First-principles data

PBE+D3 gives Al2 Ga1 In1 O6 (R3) (remark: doubtful: it includes the strain energy of another functional's geometry) an energy of mixing ΔE_mix (reference states: InGa3O6 and InAl3O6, both in space group R3) of -4.454 meV/atom.